Computed values

Calculations on ordered Na1.5Li1.5Sb [P-3m1] with HSE06 yield a computed minimum direct band gap of 1.48 eV.